Simulation summary

compound, symmetry, functional, remark, formation energy [eV/atom]
CaGa₂As₂, "R3̄m, no. 166", WC, -, -0.68
Ca₂La₄Hf₂ON, "I4/mmm, no. 139", TPSS, doubtful: it includes the strain energy of another functional's geometry, -0.56
Al₃P₂As, "Pmn2₁, no. 31", PET-OMAD-S (machine-learned potential), -, -0.52
magnesium scandium selenide spinel, -, DFT-PBEsol, -, -1.57